Q: What does r2SCAN give for Zr$_6$C$_4$P (space group Cmcm, orthorhombic)?
A: The resistivity times mean free path along worst axis is 92.5 ×10⁻¹⁶ Ω m².

Q: What does r2SCAN give for MgTi$_5$Ga$_3$ (space group P6$_3$/mcm, hexagonal)?
A: The resistivity times mean free path along worst axis is 43.3 ×10⁻¹⁶ Ω m².

Task: estimate the r2SCAN result for Mg$_6$Ga$_3$Sn (space group P2$_1$/c, monoclinic).
Answer: resistivity times mean free path along worst axis 41.9 ×10⁻¹⁶ Ω m²

Q: What does r2SCAN give for Cu$_4$Zn$_4$Ga (space group I4/mmm, tetragonal)?
A: The resistivity times mean free path along worst axis is 8.58 ×10⁻¹⁶ Ω m².

Q: What does r2SCAN give for TiNbCP (space group P$\bar{3}$m1, trigonal)?
A: The resistivity times mean free path along worst axis is 29.0 ×10⁻¹⁶ Ω m².

Q: What does r2SCAN give for Ca$_4$PtBi (space group C2/c, monoclinic)?
A: The resistivity times mean free path along worst axis is 42.0 ×10⁻¹⁶ Ω m².

Q: What does r2SCAN give for Ca$_8$IrPt$_2$ (space group Cm, monoclinic)?
A: The resistivity times mean free path along worst axis is 54.4 ×10⁻¹⁶ Ω m².

Q: What does r2SCAN give for LaYPtZn (space group Amm2)?
A: The resistivity times mean free path along worst axis is 22.5 ×10⁻¹⁶ Ω m².

Q: What does r2SCAN give for CsNaAu (space group I4/mmm, tetragonal)?
A: The resistivity times mean free path along worst axis is 96.7 ×10⁻¹⁶ Ω m².

Q: What does r2SCAN give for Sc$_2$HfGa$_6$ (space group P6/mmm, hexagonal)?
A: The resistivity times mean free path along worst axis is 24.1 ×10⁻¹⁶ Ω m².

Task: estimate the r2SCAN result for La3Ni4Cu2 (space group C2/m).
Answer: resistivity times mean free path along worst axis 23.6 ×10⁻¹⁶ Ω m²

Q: What does r2SCAN give for ordered TiFeRhIn$_{0.5}$Ga$_{0.5}$ (space group P$\bar{4}$m2, tetragonal)?
A: The resistivity times mean free path along worst axis is 24.6 ×10⁻¹⁶ Ω m².